{"compound": "TaNbMo", "space_group": "I4mm", "method": "r2SCAN meta-GGA", "remark": "metallic, and in good metals electrons carry most of the heat", "Pugh ratio (K/G)": 3.86, "longitudinal sound velocity [km s⁻¹]": 4.89, "shear wave velocity [km s⁻¹]": 2.15, "average acoustic velocity [km s⁻¹]": 2.42, "T_Debye [K]": 280, "theoretical minimum κL [W m-1 K-1]": 0.77}